Calculated properties

Ba2AlGa3O8 [P3] by SOGGA11 (remark: doubtful: the cell and its end members may not have kept one structure) → formation energy referenced to the P6322 phases of BaAl2O4 and BaGa2O4 -7.321 meV/atom
Ba2Al3GaO8 [P3] by LAK (remark: doubtful: it includes the strain energy of another functional's geometry) → formation energy referenced to the P6322 phases of BaAl2O4 and BaGa2O4 2.118 meV/atom